{"formula": "freestanding Hf0.5Zr0.5O2 membrane with (001) faces and 6 cation layers, derived from the antipolar orthorhombic Pbca polymorph", "case": "+3% equibiaxial strain, adsorbate-free, plane-by-plane Hf/Zr alternation, hkl relative to a 10.0 × 5.2 × 5.1 Å cell", "xc": "one-shot HSE06 on r2SCAN+rVV10 orbitals and geometries", "remark": "not checked against measurements; it may have no barrier to the lower form; only metastable; the k-mesh can miss a band edge", "electron affinity (from the bulk band edge, face with the higher vacuum level) [eV]": 3.57, "electron affinity (from the bulk band edge, face with the lower vacuum level) [eV]": 3.41}